First-principles data

At the PBEsol level, neutral Ni on the Cu site (Ni(Cu)) (next to 8 Al, 5 Cu and 1 Ni) in Al₆Cu₃Ni₂Pt in P4mm, tetragonal (48-atom supercell, referenced to the pure elements) shows a defect formation energy of -1.08 eV.

At the r²SCAN level, a neutral Sc interstitial (Scᵢ) in Sc₃Ge₂ in R3̄, rhombohedral (scandium-rich, 30 atoms/cell) shows a defect formation energy of 0.60 eV.

At the r²SCAN+D4 level, a neutral La interstitial in La2AuGa7 in P-4m2 (30-atom cell, from the pure elements) (remark: doubtful: it includes the strain energy of another functional's geometry) shows a defect formation energy of 3.42 eV.

At the r²SCAN+D3(BJ) level, a neutral S vacancy (site 2 of 4) in Ga5Al3Se4S4 in P3m1 (48-atom cell, from the pure elements) shows a defect formation energy of 3.65 eV.

According to HSE06, a neutral As vacancy defect (Vac(As)) in Be₂SrPAs in I4mm, tetragonal (25-atom supercell, referenced to the pure elements) (remark: doubtful: it includes the strain energy of another functional's geometry) has a defect formation energy of 3.40 eV.

At the HSE06 level, neutral Ni on the Ge site (Ni(Ge)) in Ni₅Ge₂ in Cccm, orthorhombic (nickel-rich, 28 atoms/cell) (remark: doubtful: it includes the strain energy of another functional's geometry) shows a defect formation energy of 1.42 eV.

According to HSE06, a neutral S-on-Se antisite (site 2 of 4) in Pb8SSe7 in Pmmm (32-atom cell, from the pure elements) (remark: doubtful: it includes the strain energy of another functional's geometry) has a defect formation energy of 0.12 eV.

According to LDA, a neutral O interstitial in Sb4Se3 in R-3m (28-atom cell, Se-rich) (remark: doubtful: it includes the strain energy of another functional's geometry) has a defect formation energy of -1.04 eV.

At the rev-vdW-DF2 level, a neutral Ga-on-Mo antisite in HfMoGa6 in P4/mmm (32-atom cell, from the pure elements) (remark: doubtful: it includes the strain energy of another functional's geometry) shows a defect formation energy of 1.23 eV.

According to r²SCAN-L, a neutral H interstitial in Sr3Al2SnO9 in P-3m1 (45-atom cell, from the pure elements) (remark: doubtful: it includes the strain energy of another functional's geometry) has a defect formation energy of -1.35 eV.

According to HSE06, a neutral Sb-on-Cu antisite in Sc4CuC2Sb in P-6m2 (32-atom cell, from the pure elements) (remark: doubtful: it includes the strain energy of another functional's geometry) has a defect formation energy of -2.34 eV.

According to LDA, a neutral In interstitial (Inᵢ) in Bi₅InCa₂ in I4/mmm, tetragonal (32-atom supercell, referenced to the pure elements) (remark: doubtful: it includes the strain energy of another functional's geometry) has a defect formation energy of 0.89 eV.